DFT results

| compound | space group | system | method | largest atomic spin magnetic moment [μ_B] | measured |
|---|---|---|---|---|---|
| L12 Ni₃Fe | Pm-3m | (111) surface plane, 4.0-Å-thick slab | DFT (LDA) | 2.729 | - |
| CrPSe4 | C2/m | sheet, 1 layer | DFT-HSE06 | 3.147 | - |
| SrTiO₃ | R3m | vanadium at the titanium position, dopant: V, 25% | DFT-PBE | 0.650 | - |
| TiSiN₂O | Cc | V_Ti× center, 40-atom supercell | DFT-r2SCAN | 0.599 | - |
| wolframite-type MnWO₄ | - | - | DFT-PBE | 4.857 | ordered moment 4.42 μB (for Mn) |
| MnHgSSe | P3m1 | - | DFT-PBEsol | 4.034 | - |
| NaFeO₂ | C2/m | - | DFT-PBE | 3.802 | NaFeO2 (β, Pna21): ordered moment 4.2 μB (for Fe, 290 K) |
| MnZnBr₄ | P2/m | sheet, 1-layer-thick film | LDA (VWN) | 4.408 | - |